Simulation summary

r2SCAN meta-GGA run on ruthenium monosilicide (RuSi) (Pm-3m), vacancy-assisted antimony migration, substitutional on the Si site, paired with V_Si finished: Bader charge of Sb (at the transition state) = 0.69 e, magnetic moment of Sb (at the transition state) = 0 μB, relaxation volume (at the transition state) = 10.5 Å³, shortest Sb-Ru distance (at the transition state) = 2.37 Å, shortest Sb-Si distance (at the transition state) = 2.99 Å
HSE06 hybrid DFT run on boron nitride (BN) (F-43m), C_N–S_N pair, charge +1, spin 1/2, about Cs symmetry, nucleus: N with 4 B at 1.53 to 1.59 Å, 2.57 Å from the atom with the most spin, mean of 2 alike finished: principal ¹⁴N hyperfine value (smallest in size) = 1.56 MHz, principal ¹⁴N hyperfine value (middle in size) = 1.68 MHz, principal ¹⁴N hyperfine value (largest in size) = 6.58 MHz, core-polarization part of the isotropic ¹⁴N hyperfine coupling = -1.57 MHz
r2SCAN meta-GGA run on Si(111), with one H on each top Si atom, then modified (added HCl: 3.5 per nm²), recoil ejection of SiH3 from the surface, kick along the outward normal to the group SiH3 as a whole, which has 1 Si-Si bond to the surface and whose Si lies 0.89 Å below the highest atom, 1.15 nm² cell at 0 K (remark: Bader's method divides the host's own bonds unreliably) finished: Bader charge of the kicked Si (before the kick) = 1.97 e, mean Bader charge of the Si bonded to it (before the kick) = 0.51 e
r2SCAN meta-GGA run on osmium monosilicide (OsSi) (Pm-3m), freestanding 0.73-nm-thick (100)-oriented thin film, 5 atomic layers, Si-terminated on both sides, T = 300 K, transport along [010] (remark: not checked against measurements; a lower magnetic state may have been missed; magnetic here, unlike the bulk, perhaps spuriously; functionals differ widely on its moments; another spin state competes) finished: ballistic conductance per width (Fermi level shifted by -0.2 eV) = 5.17 G₀/nm, ballistic conductance per width (Fermi level shifted by -0.1 eV) = 4.81 G₀/nm, ballistic conductance per width (Fermi level shifted by +0.1 eV) = 5.42 G₀/nm, ballistic conductance per width (Fermi level shifted by +0.2 eV) = 6.62 G₀/nm
r2SCAN meta-GGA run on amorphous 1:4:1 indium-gallium-zinc oxide, O atom (bonded to 2 Ga and 1 Zn; to 2 Ga and 2 Zn without the defect; 2.62 Å from the defect) at an O vacancy holding one H (charge -1; as H on metal; the missing O was bonded to 1 In, 1 Ga and 2 Zn; nearest metals Zn at 1.9 Å, Zn at 2.0 Å, Ga at 2.2 Å, In at 2.2 Å and Ga at 3.4 Å) (remark: not checked against measurements; a learned potential made the glass; metals trap two of the electrons, and in HSE06 such forms are almost never as stable as charge +1; includes a lasting rearrangement of the glass; without the cell's charged background, about 0.2 eV higher per unit of positive charge; with the core hole its sign may differ) finished: initial-state O 1s binding-energy shift (relative to its element's mean in the defect-free film) = -0.14 eV, initial-state O 1s binding-energy shift (relative to the same atom without the defect) = 0.11 eV
HSE06 ΔSCF on r²SCAN geometries run on cubic scandium sesquioxide, Zr_Sc–Hᵢ pair, charge 0, on the Sc site with 6 O at 2.08 to 2.16 Å, atom: Sc with 6 O at 2.07 to 2.22 Å and 1 H at 2.11 Å, 2.1 Å from the defect (remark: such values missed their lab check, which had only other elements) finished: core-level Sc 2p binding-energy shift (relative to the same site in the perfect crystal) = -0.09 eV, core-level Sc 2p binding-energy shift (relative to the mean over Sc's sites in the perfect crystal) = -0.12 eV
dielectric-dependent r²SCAN hybrid on r²SCAN geometries run on gallium monoarsenide (GaAs) (F-43m), phosphorus on the arsenic site at the undissociated screw dislocation, Burgers vector 1/2⟨110⟩, line along ⟨110⟩, core structure: glide set, reconstructed with a double period, one defect per 16.0 Å of line (remark: the same calculation in r2SCAN missed its lab check in Si) finished: binding energy to the dislocation (positive if they attract, charge 0) = 0.06 eV
rev-vdW-DF2 run on SiH4 adsorbed on Si-terminated TaSi2(10-12) precovered with 6.5 I per nm², 1.53 nm² cell (remark: the surface itself rearranges; an adsorbed state may be short-lived; the search may have missed a lower arrangement of the layer) finished: Si-H bond length within the adsorbate = 1.49 Å